Relaxed structures from a DFT study of these cases:
- a Si vacancy with added 2 H near the interface of HfO2/SiO2 on Si(001)
- a Si vacancy near the interface of HfO2/SiO2 on Si(001)

They can include metastable forms and reference structures, such as a clean host or a free molecule. Learned potentials proposed many of the starting structures, and made any amorphous part.

A periodic cell (H6Hf33O130Si121), relaxed in r2SCAN:
290
Lattice="10.8885 0 0 0 10.8885 0 1.0762 -0.3654 37.9438" pbc="T T T"
O 2.861 2.734 0.117
O 8.322 8.119 0.172
Si 9.466 9.274 0.236
Si 4.04 3.86 0.26
Si 1.597 1.739 0.395
Si 2.01 7.053 0.35
Si 4.108 9.392 0.39
Si 7.517 1.806 0.54
Si 7.205 6.977 0.472
Si 9.19 3.587 0.577
Si 0.247 8.154 1.514
Si 2.832 0.056 1.588
Si 5.681 2.787 1.625
Si 8.489 0.029 1.684
Si 3.038 5.468 1.691
Si 5.638 8.203 1.717
Si 0.108 2.773 1.83
Si 8.315 5.392 1.772
Si 4.278 1.385 2.949
Si 1.571 4.166 3.043
Si 9.792 6.803 2.971
Si 1.533 9.535 2.972
Si 7.039 9.584 3.017
Si 6.932 4.11 3.132
Si 4.349 6.807 3.1
Si 9.786 1.302 3.165
Si 8.411 8.181 4.34
Si 5.635 0.035 4.359
Si 2.933 2.744 4.351
Si 8.355 2.714 4.415
Si 0.227 5.5 4.412
Si 2.915 8.189 4.357
Si 5.653 5.474 4.509
Si 0.256 10.841 4.464
Si 9.746 4.103 5.742
Si 4.285 9.542 5.728
Si 1.602 1.375 5.757
Si 6.989 1.37 5.76
Si 4.258 4.086 5.776
Si 1.575 6.851 5.766
Si 7.067 6.852 5.771
Si 9.741 9.505 5.778
Si 2.935 0.003 7.117
Si 8.369 0.006 7.103
Si 0.214 2.734 7.109
Si 5.643 2.736 7.115
Si 2.918 5.473 7.119
Si 8.419 5.478 7.12
Si 5.665 8.199 7.109
Si 0.211 8.166 7.154
Si 7.028 4.117 8.434
Si 4.295 1.358 8.459
Si 9.721 1.372 8.471
Si 1.565 4.114 8.473
Si 4.303 6.817 8.47
Si 9.754 6.82 8.536
Si 1.567 9.531 8.499
Si 7.029 9.552 8.483
Si 5.673 0.039 9.832
Si 11.059 -0.005 9.843
Si 8.329 2.743 9.826
Si 2.972 2.761 9.798
Si 5.676 5.443 9.823
Si 11.112 5.44 9.882
Si 2.961 8.174 9.854
Si 8.361 8.194 9.878
Si 1.591 1.38 11.089
Si 6.834 1.546 11.198
Si 4.501 3.928 11.16
Si 9.692 4.085 11.194
Si 1.635 6.778 11.224
Si 6.996 6.814 11.223
Si 4.368 9.533 11.191
Si 9.651 9.597 11.276
Si 2.984 0.057 12.423
Si 11.071 2.654 12.436
Si 3.109 5.367 12.552
Si 8.386 5.496 12.582
Si 5.683 8.176 12.636
Si 11.105 8.181 12.593
Si 8.177 0.119 12.686
H 5.328 1.897 13.527
H 6.288 3.334 13.47
Si 1.581 4.025 13.691
Si 1.67 9.59 13.762
Si 9.761 1.338 13.922
Si 9.758 6.823 13.974
Si 4.264 6.852 14.02
Si 4.208 1.132 14.115
Si 7.18 4.268 14.188
Si 6.981 9.519 14.156
Si 2.588 2.494 15.112
Si 11.039 5.208 15.089
Si 0.528 0.167 15.171
Si 3.23 8.652 15.236
Si 8.849 3.011 15.264
Si 5.889 5.848 15.373
Si 5.043 10.228 15.367
Si 8.262 7.917 15.482
O 1.469 1.421 15.644
O 10.023 4.066 15.754
O 7.004 6.944 15.846
H 0.96 5.857 16.146
O 3.02 3.348 16.425
O 8.269 2.207 16.566
O 11.19 10.213 16.565
O 2.426 8.547 16.697
O 5.113 5.463 16.753
H 5.324 10.588 16.787
O 8.945 8.161 16.965
Si 1.276 9.342 17.549
O 6.492 3.578 17.858
Si 7.877 2.751 18.038
Si 2.59 3.405 17.984
O 10.037 5.95 17.976
O 1.076 4.014 18.128
Si 5.326 4.667 18.133
Si 9.781 7.536 18.218
O 11.212 8.281 18.31
O 2.684 1.918 18.586
O 9.222 3.523 18.557
O 3.843 4.22 18.647
Si 10.505 4.545 18.666
O 2.009 10.273 18.654
O 7.435 1.547 18.996
O 5.966 5.576 19.309
Si 2.078 0.759 19.516
O 8.973 7.743 19.64
O 0.566 1.254 19.873
O 6.658 10.095 19.985
O 10.721 4.826 20.235
Si 7.526 0.566 20.264
O 9.122 0.272 20.435
Si 6.387 5.198 20.827
O 2.931 0.579 20.872
Si 10.392 1.04 21.045
O 7.827 4.54 21.106
Si 9.186 8.004 21.232
Hf 5.993 8.817 21.313
O 5.28 4.164 21.445
O 6.379 6.675 21.521
O 10.361 8.966 21.58
O 7.077 1.224 21.66
O 3.248 5.767 21.663
Hf 9.719 4.481 21.834
O 10.043 2.434 21.88
O 4.144 8.241 21.881
O 9.315 6.599 22.093
O 1.545 7.707 22.146
O 7.849 8.59 22.062
O 2.846 3.15 22.164
Si 3.882 4.374 22.194
O 11.04 0.291 22.332
Si 3.009 7.195 22.368
O 5.383 10.291 22.578
Hf 3.146 1.041 22.785
Hf 0.687 9.243 23.12
O 11.29 4.826 23.151
Hf 7.576 6.651 23.341
O 2.578 9.965 23.287
Hf 6.574 0.859 23.542
O 4.898 1.969 23.585
O 1.588 1.821 23.732
O 6.465 5.02 23.82
O 3.832 4.609 23.851
Hf 10.432 1.549 23.95
O 8.408 1.997 24.002
O 8.857 4.878 23.955
O 3.34 7.217 24.044
O 5.872 7.628 24.046
Hf 4.432 9.204 24.127
Hf 1.841 3.836 24.176
Hf 10.425 6.045 24.735
O 11.458 7.839 24.657
O 10.627 10.613 24.729
O 8.726 7.468 24.793
O 6.215 10.155 24.893
Hf 7.5 3.618 25.01
Hf 5.033 5.933 24.983
O 3.712 0.344 25.054
O 10.995 3.079 25.256
O 6.579 1.681 25.546
O 1.373 5.489 25.469
Hf 4.537 2.209 25.719
O 2.712 3.018 25.899
O 5.582 4.02 25.928
Hf 2.151 7.326 26.007
O 3.71 8.781 26.029
O 6.694 6.279 26.321
O 3.753 6.032 26.505
O 8.596 9.78 26.523
O 9.784 6.003 26.609
Hf 6.812 -0.237 26.758
O 1.449 0.783 26.844
Hf 8.291 7.596 26.785
Hf 10.515 10.43 26.784
O 7.99 3.766 26.903
O 1.273 9.128 26.863
Hf 3.013 10.482 26.9
O 9.918 1.461 27.031
Hf 0.931 2.722 27.155
O 4.686 0.897 27.348
O 6.488 8.822 27.553
Hf 6.503 4.923 27.889
O 9.965 7.953 28.019
O 1.939 6.913 28.067
O 7.26 1.14 28.19
O 10.383 3.921 28.199
O 2.233 3.799 28.315
Hf 8.87 2.503 28.374
O 4.897 3.675 28.449
Hf 3.372 5.479 28.489
O 8.015 6.179 28.547
Hf 9.948 5.861 28.748
O 5.217 6.395 28.844
O 2.764 9.728 28.861
O 10.613 10.342 28.867
Hf 0.827 8.52 28.971
Hf 5.59 1.886 29.199
O 0.917 1.874 29.34
O 7.291 3.477 29.399
Hf 5.756 8.335 29.384
O 5.401 10.491 29.654
O 3.72 1.513 29.89
O 11.064 6.943 30.108
Hf 2.348 2.976 30.195
O 9.272 1.889 30.268
O 2.898 5.119 30.375
O 7.372 8.209 30.362
Hf 3.597 10.37 30.515
Hf 10.892 0.497 30.578
O 9.529 4.673 30.733
O 4.394 8.477 30.882
O 0.914 9.369 30.878
O 5.843 2.507 31.23
Hf 7.92 3.251 31.389
O 1.935 0.865 31.597
O 1.046 3.694 31.646
Si 7.702 8.409 31.93
Si 10.568 4.511 31.951
O 3.494 3.386 32.063
O 7.062 4.934 32.066
Hf 11.156 7.873 32.129
O 2.386 7.217 32.249
O 9.164 7.848 32.192
O 9.872 0.097 32.267
O 7.452 9.957 32.301
Si 4.822 2.602 32.503
Hf 2.505 5.19 32.452
O 7.799 1.712 32.62
O 11.226 5.821 32.616
O 6.492 7.595 32.749
O 3.198 9.842 32.691
Si 8.399 0.251 32.911
O 4.249 1.119 32.875
O 4.714 5.949 32.936
Hf 4.046 7.958 32.949
Si 2.735 0.48 32.985
O 9.748 3.598 33.053
Si 6.364 5.942 33.083
O 5.434 3.318 33.835
O 11.188 8.725 33.918
O 1.913 0.782 34.305
O 2.426 5.203 34.413
O 8.253 0.069 34.535
O 7.175 5.839 34.496
Si 9.97 3.444 34.714
O 3.403 7.623 34.806
O 11.496 2.888 35.054
O 8.774 2.517 35.243
O 9.247 7.472 35.226
O 3.476 2.544 35.314
O 9.628 4.919 35.268
Si 10.744 8.143 35.347
Si 1.944 1.962 35.428
Si 5.103 2.8 35.361
Si 2.43 6.458 35.43
Si 7.8 1.246 35.544
O 6.186 1.571 35.509
Si 8.475 6.065 35.458
O 11.811 6.986 35.72
O 5.434 3.811 36.599
O 10.798 9.232 36.584
O 1.854 1.274 36.894
O 2.861 5.891 36.892
O 8.149 0.786 37.043
O 7.856 5.998 36.959
H 5.833 9.6 37.123
H 10.753 3.646 37.194
O 4.103 7.89 37.857

A periodic cell (H6Hf33O130Si121, charge +1, net moment 1 μB), relaxed in HSE06:
290
Lattice="10.8885 0 0 0 10.8885 0 1.0762 -0.3654 37.9438" pbc="T T T"
O 2.857 2.728 0.175
O 8.318 8.12 0.23
Si 9.465 9.268 0.25
Si 4.035 3.851 0.275
Si 1.595 1.729 0.412
Si 2.008 7.053 0.355
Si 4.107 9.395 0.411
Si 7.202 6.975 0.487
Si 7.513 1.8 0.559
Si 9.18 3.577 0.608
Si 0.246 8.148 1.525
Si 2.829 0.055 1.609
Si 5.676 2.783 1.64
Si 8.488 0.021 1.698
Si 3.03 5.465 1.7
Si 5.634 8.197 1.733
Si 0.102 2.763 1.846
Si 8.307 5.388 1.79
Si 4.274 1.383 2.959
Si 1.564 4.163 3.049
Si 9.789 6.799 2.978
Si 1.527 9.53 2.981
Si 7.037 9.578 3.027
Si 6.923 4.105 3.141
Si 4.341 6.804 3.11
Si 9.782 1.294 3.178
Si 8.408 8.172 4.346
Si 5.631 0.032 4.359
Si 2.929 2.742 4.352
Si 8.347 2.709 4.415
Si 0.217 5.495 4.418
Si 2.908 8.188 4.363
Si 5.642 5.468 4.514
Si 0.254 10.833 4.474
Si 9.73 4.099 5.739
Si 4.279 9.549 5.726
Si 1.605 1.371 5.757
Si 6.982 1.365 5.756
Si 4.248 4.082 5.777
Si 1.567 6.848 5.765
Si 7.063 6.838 5.771
Si 9.736 9.498 5.779
Si 2.942 0.011 7.127
Si 8.36 0.004 7.094
Si 0.206 2.73 7.088
Si 5.636 2.731 7.107
Si 2.911 5.468 7.113
Si 8.402 5.461 7.131
Si 5.658 8.196 7.087
Si 0.204 8.161 7.15
Si 9.727 1.36 8.447
Si 7.003 4.09 8.448
Si 4.29 6.828 8.447
Si 4.309 1.375 8.474
Si 1.541 4.117 8.45
Si 9.744 6.811 8.524
Si 1.568 9.53 8.484
Si 7.032 9.532 8.462
Si 5.648 -0.012 9.823
Si 11.058 -0.011 9.82
Si 2.922 2.747 9.784
Si 8.366 2.751 9.819
Si 5.692 5.487 9.807
Si 2.952 8.174 9.838
Si 11.098 5.435 9.867
Si 8.36 8.185 9.863
Si 7.154 1.209 11.095
Si 1.564 1.368 11.084
Si 4.188 4.247 11.054
Si 9.697 4.094 11.203
Si 1.579 6.82 11.195
Si 7 6.83 11.225
Si 4.347 9.51 11.198
Si 9.692 9.555 11.247
Si 2.956 0.045 12.404
Si 11.064 2.652 12.43
Si 2.974 5.506 12.613
Si 8.381 5.505 12.572
Si 5.679 8.175 12.634
Si 11.1 8.177 12.585
Si 8.304 -0.019 12.744
H 5.328 1.861 13.281
H 6.248 3.381 13.261
Si 1.546 4.028 13.699
Si 1.666 9.578 13.75
Si 9.794 1.333 13.935
Si 4.237 1.164 14.009
Si 9.751 6.826 13.954
Si 4.264 6.896 14.046
Si 7.124 4.238 14.097
Si 6.983 9.471 14.171
Si 2.635 2.512 15.073
Si 10.983 5.192 15.079
Si 0.563 0.166 15.163
Si 8.775 2.985 15.221
Si 3.25 8.705 15.238
Si 5.061 10.292 15.316
Si 5.874 5.805 15.355
Si 8.259 7.874 15.487
O 1.561 1.388 15.566
O 9.917 4.076 15.681
O 7.03 6.86 15.802
H 0.895 5.825 16.146
O 3.031 3.339 16.402
O 8.203 2.199 16.523
O 11.218 10.239 16.559
O 5.113 5.429 16.733
O 2.458 8.595 16.689
H 5.345 10.703 16.718
O 8.941 8.129 16.954
Si 1.291 9.358 17.553
O 6.475 3.56 17.851
Si 7.86 2.736 18.019
Si 2.578 3.397 17.962
O 10.047 5.941 17.972
O 1.065 4.008 18.079
Si 5.317 4.651 18.132
Si 9.792 7.523 18.216
O 11.223 8.271 18.257
O 9.216 3.513 18.485
O 2.657 1.91 18.553
O 3.827 4.212 18.621
Si 10.498 4.526 18.654
O 2.002 10.274 18.669
O 7.441 1.531 18.975
O 5.955 5.562 19.298
Si 2.072 0.769 19.523
O 9.001 7.753 19.63
O 11.451 1.256 19.879
O 6.658 10.092 19.972
O 10.706 4.772 20.217
Si 7.525 0.56 20.257
O 9.122 0.277 20.423
Si 6.382 5.2 20.824
O 2.939 0.608 20.862
Si 10.384 1.041 21.05
O 7.819 4.54 21.091
Si 9.19 8.002 21.23
Hf 5.99 8.819 21.309
O 5.27 4.179 21.443
O 6.377 6.678 21.504
O 7.074 1.217 21.647
O 10.36 8.957 21.595
O 3.243 5.778 21.671
Hf 9.708 4.479 21.839
O 10.034 2.431 21.881
O 4.146 8.245 21.864
O 7.85 8.581 22.044
O 9.307 6.59 22.072
O 1.553 7.724 22.148
O 2.849 3.166 22.175
Si 3.879 4.39 22.203
O 11.026 0.29 22.333
Si 3.013 7.21 22.37
O 5.4 10.283 22.582
Hf 3.139 1.055 22.785
Hf 0.694 9.25 23.126
O 11.273 4.822 23.151
Hf 7.573 6.659 23.336
O 2.587 9.978 23.278
Hf 6.575 0.865 23.538
O 4.89 1.96 23.581
O 1.579 1.835 23.717
O 6.466 5.032 23.827
O 3.832 4.624 23.855
O 8.85 4.884 23.944
Hf 10.432 1.559 23.951
O 8.402 2.006 24.001
O 3.346 7.236 24.042
O 5.873 7.633 24.043
Hf 4.434 9.217 24.135
Hf 1.838 3.846 24.181
Hf 10.42 6.05 24.735
O 11.457 7.845 24.658
O 10.635 10.63 24.734
O 8.725 7.459 24.788
O 6.214 10.172 24.899
Hf 7.493 3.627 25.018
Hf 5.036 5.939 24.993
O 3.707 0.349 25.063
O 11 3.08 25.259
O 6.573 1.695 25.533
O 1.371 5.501 25.457
Hf 4.533 2.209 25.713
O 2.708 3.022 25.893
O 5.579 4.027 25.931
Hf 2.15 7.333 26.011
O 3.703 8.792 26.029
O 6.693 6.285 26.329
O 3.748 6.045 26.509
O 8.604 9.783 26.523
O 9.782 6.01 26.609
Hf 6.822 -0.232 26.761
Hf 8.296 7.597 26.788
Hf 10.522 10.445 26.789
O 1.452 0.789 26.858
O 7.979 3.769 26.913
O 1.274 9.136 26.872
Hf 3.013 10.488 26.913
O 9.925 1.473 27.045
Hf 0.93 2.726 27.162
O 4.686 0.912 27.348
O 6.505 8.834 27.565
Hf 6.504 4.934 27.899
O 9.969 7.945 28.024
O 1.934 6.914 28.066
O 7.255 1.152 28.186
O 10.38 3.927 28.206
O 2.236 3.798 28.321
Hf 8.866 2.512 28.381
O 4.903 3.691 28.467
Hf 3.371 5.482 28.491
O 8.019 6.187 28.548
Hf 9.952 5.871 28.747
O 5.211 6.41 28.847
O 2.767 9.729 28.872
O 10.617 10.341 28.869
Hf 0.827 8.524 28.973
Hf 5.589 1.894 29.202
O 0.917 1.88 29.362
O 7.291 3.478 29.412
Hf 5.765 8.347 29.393
O 5.395 10.494 29.647
O 3.725 1.519 29.904
O 11.06 6.95 30.114
Hf 2.351 2.983 30.203
O 9.26 1.881 30.27
O 2.89 5.119 30.377
O 7.374 8.227 30.381
Hf 3.601 10.378 30.522
Hf 10.887 0.497 30.581
O 9.538 4.654 30.767
O 4.411 8.495 30.901
O 0.905 9.37 30.881
O 5.853 2.497 31.247
Hf 7.924 3.249 31.397
O 1.939 0.858 31.608
O 1.064 3.698 31.668
Si 7.713 8.42 31.944
Si 10.584 4.504 31.975
O 3.511 3.4 32.062
O 7.072 4.928 32.097
Hf 11.16 7.872 32.13
O 9.172 7.86 32.203
O 9.879 0.104 32.278
O 2.401 7.224 32.26
O 7.464 9.964 32.328
Si 4.825 2.604 32.511
Hf 2.518 5.199 32.454
O 7.82 1.721 32.644
O 11.243 5.823 32.617
O 3.21 9.85 32.702
O 6.511 7.599 32.764
Si 8.413 0.258 32.926
O 4.242 1.131 32.891
Si 2.736 0.482 32.994
O 4.734 5.964 32.954
Hf 4.06 7.966 32.956
O 9.787 3.6 33.096
Si 6.381 5.951 33.099
O 5.426 3.31 33.853
O 11.19 8.712 33.933
O 1.918 0.787 34.317
O 2.437 5.219 34.42
O 7.189 5.849 34.516
O 8.269 0.075 34.551
Si 9.991 3.442 34.747
O 3.422 7.635 34.821
O 11.512 2.887 35.109
O 8.803 2.509 35.279
O 9.63 4.908 35.312
O 9.265 7.46 35.263
Si 1.955 1.951 35.45
O 3.487 2.525 35.355
Si 5.11 2.787 35.373
Si 2.45 6.471 35.431
Si 10.759 8.137 35.361
O 6.206 1.575 35.528
Si 8.484 6.061 35.478
Si 7.817 1.248 35.557
O 11.837 6.999 35.75
O 5.431 3.79 36.625
O 10.796 9.22 36.608
O 1.867 1.255 36.916
O 2.879 5.901 36.9
O 7.858 6.004 36.98
O 8.149 0.789 37.065
H 5.832 9.604 37.149
H 10.746 3.643 37.23
O 4.096 7.901 37.899

A periodic cell (H6Hf33O130Si121, charge -1, net moment 1 μB), relaxed in HSE06:
290
Lattice="10.8885 0 0 0 10.8885 0 1.0762 -0.3654 37.9438" pbc="T T T"
O 2.86 2.714 0.127
O 8.324 8.103 0.185
Si 4.035 3.839 0.287
Si 9.465 9.257 0.264
Si 1.602 1.719 0.421
Si 2.009 7.047 0.374
Si 4.106 9.38 0.423
Si 7.206 6.968 0.499
Si 7.511 1.79 0.577
Si 9.179 3.564 0.617
Si 0.246 8.14 1.539
Si 2.832 0.043 1.618
Si 8.485 0.007 1.709
Si 5.673 2.771 1.65
Si 3.03 5.453 1.71
Si 5.636 8.187 1.743
Si 0.108 2.753 1.849
Si 8.31 5.379 1.796
Si 4.276 1.372 2.974
Si 9.789 6.788 2.993
Si 1.53 9.522 2.995
Si 7.037 9.566 3.044
Si 6.925 4.095 3.149
Si 1.565 4.151 3.064
Si 4.345 6.79 3.121
Si 9.786 1.283 3.185
Si 5.633 0.023 4.377
Si 2.933 2.733 4.368
Si 8.349 2.698 4.424
Si 0.219 5.483 4.431
Si 2.914 8.177 4.375
Si 8.408 8.161 4.361
Si 5.646 5.455 4.527
Si 0.257 10.827 4.487
Si 4.284 9.536 5.745
Si 1.607 1.365 5.772
Si 6.986 1.357 5.775
Si 4.254 4.072 5.797
Si 9.733 4.085 5.755
Si 1.572 6.837 5.777
Si 7.061 6.829 5.787
Si 9.737 9.491 5.792
Si 2.948 0.007 7.14
Si 8.368 -0.008 7.111
Si 0.212 2.722 7.107
Si 5.64 2.721 7.132
Si 8.399 5.447 7.143
Si 2.913 5.463 7.129
Si 5.661 8.184 7.111
Si 0.208 8.152 7.159
Si 4.304 1.362 8.502
Si 9.722 1.367 8.467
Si 1.56 4.096 8.472
Si 7.009 4.089 8.475
Si 4.307 6.804 8.475
Si 9.745 6.802 8.532
Si 1.57 9.525 8.495
Si 7.018 9.538 8.482
Si 5.713 0.038 9.846
Si 11.059 -0.017 9.829
Si 8.322 2.689 9.836
Si 2.982 2.8 9.815
Si 5.625 5.41 9.842
Si 2.959 8.17 9.843
Si 11.107 5.431 9.87
Si 8.357 8.178 9.865
Si 1.592 1.382 11.057
Si 9.685 4.066 11.168
Si 1.608 6.795 11.212
Si 6.978 6.796 11.192
Si 4.376 9.529 11.169
Si 6.876 1.496 11.263
Si 4.473 3.934 11.255
Si 9.669 9.566 11.264
Si 2.984 0.058 12.387
Si 11.071 2.646 12.412
Si 3.061 5.415 12.498
Si 8.378 5.487 12.543
Si 8.232 0.054 12.634
Si 5.682 8.164 12.614
Si 11.104 8.177 12.561
H 5.332 1.902 13.44
H 6.27 3.337 13.388
Si 1.578 4.034 13.653
Si 1.675 9.589 13.727
Si 9.764 1.32 13.89
Si 9.749 6.815 13.93
Si 4.251 6.851 13.993
Si 4.22 1.148 14.056
Si 7.162 4.253 14.132
Si 6.998 9.502 14.115
Si 11.014 5.189 15.038
Si 0.544 0.177 15.126
Si 2.6 2.499 15.057
Si 8.828 2.999 15.208
Si 3.25 8.668 15.192
Si 5.888 5.836 15.327
Si 5.062 10.243 15.302
Si 8.253 7.899 15.441
O 1.489 1.424 15.599
O 9.989 4.061 15.713
O 7.008 6.917 15.819
H 0.915 5.838 16.111
O 3.02 3.338 16.393
O 8.25 2.211 16.529
O 11.21 10.235 16.537
O 5.135 5.439 16.725
O 2.455 8.576 16.669
H 5.343 10.607 16.722
O 8.94 8.142 16.937
Si 1.292 9.354 17.502
Si 2.588 3.404 17.939
O 6.487 3.554 17.884
Si 7.883 2.744 18.001
O 10.05 5.956 17.981
O 1.08 4.018 18.107
Si 5.325 4.654 18.104
Si 9.794 7.544 18.178
O 11.223 8.291 18.261
O 9.221 3.526 18.523
O 2.667 1.926 18.568
O 3.841 4.212 18.614
Si 10.508 4.54 18.633
O 2.002 10.271 18.643
O 7.48 1.533 18.974
O 5.951 5.563 19.297
Si 2.068 0.761 19.484
O 9.01 7.762 19.623
O 11.446 1.245 19.865
O 6.661 10.1 19.974
Si 7.531 0.569 20.246
O 10.711 4.789 20.213
O 9.118 0.261 20.464
O 2.921 0.599 20.847
Si 6.371 5.192 20.809
Si 10.395 1.034 21.041
O 7.81 4.547 21.119
Si 9.19 7.995 21.214
Hf 5.993 8.807 21.278
O 5.266 4.169 21.446
O 6.356 6.666 21.508
O 7.062 1.229 21.636
O 10.341 8.957 21.629
O 3.241 5.779 21.672
Hf 9.714 4.479 21.809
O 10.044 2.424 21.882
O 4.151 8.247 21.893
O 7.838 8.561 22.031
O 9.312 6.587 22.072
O 2.835 3.169 22.17
Si 3.874 4.386 22.194
O 1.554 7.726 22.15
O 11.055 0.294 22.327
Si 3.012 7.207 22.373
O 5.42 10.263 22.571
Hf 3.122 1.052 22.751
Hf 0.695 9.253 23.127
O 11.268 4.817 23.151
Hf 7.568 6.64 23.317
O 2.594 9.98 23.279
Hf 6.571 0.86 23.517
O 4.877 1.941 23.566
O 1.583 1.835 23.721
O 6.461 5.017 23.831
Hf 10.433 1.561 23.936
O 3.83 4.614 23.85
O 8.403 1.998 23.998
O 8.846 4.88 23.951
O 3.34 7.225 24.046
O 5.873 7.614 24.055
Hf 4.443 9.205 24.12
Hf 1.835 3.844 24.176
Hf 10.415 6.05 24.723
O 11.455 7.846 24.66
O 10.633 10.631 24.729
O 8.715 7.452 24.78
O 6.216 10.166 24.89
Hf 7.495 3.62 25.013
Hf 5.035 5.928 24.992
O 3.71 0.339 25.076
O 10.998 3.072 25.258
O 6.567 1.69 25.519
O 1.365 5.498 25.454
Hf 4.528 2.196 25.699
O 2.707 3.019 25.892
O 5.577 4.017 25.936
Hf 2.15 7.328 26.008
O 3.702 8.784 26.023
O 6.689 6.28 26.334
O 3.745 6.035 26.508
O 8.606 9.779 26.518
O 9.779 6.011 26.602
Hf 6.823 -0.231 26.748
Hf 8.295 7.59 26.778
Hf 10.525 10.441 26.784
O 1.455 0.783 26.857
O 7.979 3.764 26.91
O 1.276 9.132 26.871
Hf 3.018 10.48 26.911
O 9.926 1.466 27.047
Hf 0.932 2.72 27.158
O 4.689 0.914 27.348
O 6.498 8.841 27.56
Hf 6.505 4.927 27.898
O 9.968 7.943 28.019
O 1.938 6.913 28.065
O 7.256 1.152 28.178
O 10.381 3.925 28.198
O 2.234 3.797 28.318
Hf 8.868 2.509 28.38
O 4.902 3.696 28.476
Hf 3.373 5.479 28.493
O 8.02 6.182 28.545
Hf 9.952 5.868 28.743
O 5.211 6.412 28.845
O 2.77 9.726 28.875
O 10.618 10.337 28.864
Hf 0.826 8.52 28.974
Hf 5.589 1.891 29.201
O 0.917 1.878 29.356
O 7.294 3.475 29.409
Hf 5.761 8.349 29.389
O 5.401 10.502 29.652
O 3.722 1.519 29.894
O 11.062 6.943 30.105
Hf 2.351 2.982 30.201
O 9.264 1.878 30.264
O 2.889 5.114 30.374
O 7.371 8.225 30.373
Hf 3.605 10.38 30.526
Hf 10.888 0.493 30.58
O 9.541 4.652 30.756
O 4.413 8.498 30.896
O 0.896 9.364 30.88
O 5.849 2.5 31.241
Hf 7.924 3.248 31.401
O 1.937 0.852 31.6
O 1.061 3.691 31.663
Si 7.713 8.412 31.938
Si 10.582 4.499 31.972
O 3.509 3.394 32.057
O 7.07 4.927 32.087
Hf 11.161 7.869 32.142
O 9.172 7.848 32.183
O 9.877 0.103 32.272
O 2.401 7.218 32.253
O 7.468 9.955 32.321
Si 4.825 2.599 32.511
Hf 2.517 5.193 32.462
O 7.814 1.709 32.622
O 11.244 5.817 32.61
O 3.203 9.844 32.695
O 6.511 7.594 32.756
Si 8.411 0.253 32.927
O 4.242 1.118 32.862
O 4.734 5.96 32.946
Si 2.732 0.477 32.992
Hf 4.056 7.96 32.963
O 9.776 3.595 33.083
Si 6.382 5.945 33.1
O 5.426 3.301 33.849
O 11.176 8.715 33.929
O 1.913 0.781 34.309
O 2.445 5.219 34.416
O 8.263 0.072 34.545
O 7.188 5.844 34.51
Si 9.987 3.436 34.747
O 3.416 7.63 34.811
O 11.511 2.879 35.083
O 9.258 7.456 35.238
O 3.483 2.519 35.321
O 8.791 2.503 35.251
O 9.627 4.907 35.291
Si 5.108 2.782 35.382
Si 2.446 6.466 35.443
Si 10.748 8.137 35.367
O 6.201 1.562 35.509
Si 1.954 1.943 35.455
Si 8.481 6.058 35.487
Si 7.813 1.241 35.567
O 11.826 6.986 35.712
O 5.433 3.785 36.619
O 10.802 9.212 36.605
O 1.87 1.246 36.907
O 2.868 5.902 36.901
O 7.856 5.997 36.977
O 8.155 0.79 37.062
H 10.72 3.607 37.219
H 5.827 9.585 37.153
O 4.1 7.885 37.883
